Task: estimate the r2SCAN+rVV10 result for the reaction Zn-O + H2 → Zn-H + H-O of one molecule with one Zn-O bond in amorphous InGaZnO4 (at one 1.97 Å bond picked for a low transition state, with the attacked Zn bonded to 4 O, and the leaving O to 2 Zn and 2 In at angles of 84°, 113° and 166° to the bond, in the product) (remark: a learned potential made the glass; other bonds change too; reducing the cations instead may be far more favourable).
Answer: distance between the attacked Zn and the leaving O 3.00 Å, distance between the attacked Zn and the attacking H of the molecule 1.65 Å, internuclear distance r between the attacking and transferred H atoms of the molecule 2.20 Å and O···H distance (leaving atom to transferred atom) 0.99 Å